Within PBEsol, a sheet of In4TeSeS2 (+1% uniaxial strain in its plane, at right angles to a shortest lattice vector) (remark: doubtful) is found to have a VBM depth below vacuum of 5.82 eV.